{"formula": "RuRh2Pt6", "sg": "C2/m, No. 12", "case": "(010) surface, 3.9 Å film", "xc": "HSE06 hybrid DFT", "work function φ [eV]": 5.68}
{"formula": "Sr2Pd", "sg": "I4/mcm, No. 140", "case": "(100) surface, 11.1 Å film", "xc": "HISS", "work function φ [eV]": 2.36}
{"formula": "Ca2Pd2Bi", "case": "(100) film, about 8 Å thick (on the ordered crystal's own axes), with Sr for the outermost Ca", "xc": "r2SCAN meta-GGA", "work function φ [eV]": 2.38}
{"formula": "Zr3RhCo2Ga3", "case": "(10-10)-oriented slab, about 12 Å thick (on the ordered crystal's own axes), with Ni for the outermost Co", "xc": "r2SCAN meta-GGA", "work function φ [eV]": 4.04}
{"formula": "TaNbAgS4", "case": "neutral Ag on the Nb site (AgNb) in a sheet, 28-atom cell", "xc": "TM", "remark": "doubtful", "work function φ [eV]": 5.45}
{"formula": "Ti2Te2P", "sg": "R-3m, No. 166", "case": "isolated sheet, 3 layers", "xc": "rev-vdW-DF2", "work function φ [eV]": 5.16}
{"formula": "CaZn3Al", "sg": "I4mm, No. 107", "case": "(100) surface, 4.2 Å film", "xc": "HSE06 hybrid DFT", "work function φ [eV]": 3.39}
{"formula": "VRh2Pt", "sg": "Ama2", "case": "(100) surface, 4.3 Å film", "xc": "GGA-PBEsol", "work function φ [eV]": 5.22}
{"formula": "Li2PtAl", "sg": "F-43m", "case": "(110) surface, 8.5 Å film", "xc": "GGA-PBEsol", "work function φ [eV]": 3.95}
{"formula": "Pd2InAl", "sg": "P4/mmm, No. 123", "case": "(110) surface, 4.3 Å film", "xc": "MVS", "remark": "doubtful", "work function φ [eV]": 4.59}
{"formula": "LaZnSi", "sg": "I41md, No. 109", "case": "(110) surface, 4.5 Å film", "xc": "HSE06 hybrid DFT", "work function φ [eV]": 3.08}
{"formula": "TaSi", "sg": "P213, No. 198", "case": "(001) surface, 7.5 Å film", "xc": "BEEF-vdW", "remark": "doubtful", "work function φ [eV]": 4.29}
{"formula": "Fe4CoGa", "sg": "P4/mmm, No. 123", "case": "(110) surface, 8.1 Å film", "xc": "HSE06 hybrid DFT", "work function φ [eV]": 4.63}
{"formula": "NbIr4Al5", "sg": "P4/mmm, No. 123", "case": "(110) surface, 4.2 Å film", "xc": "r2SCAN meta-GGA", "work function φ [eV]": 4.80}
{"formula": "HfPtAl", "sg": "P-62m, No. 189", "case": "(10-10) surface, 18.4 Å film", "xc": "r2SCAN meta-GGA", "work function φ [eV]": 4.06}
{"formula": "PtAu3", "sg": "P-6m2", "case": "(11-20) surface, 8.4 Å film", "xc": "DFT-LDA", "work function φ [eV]": 5.30}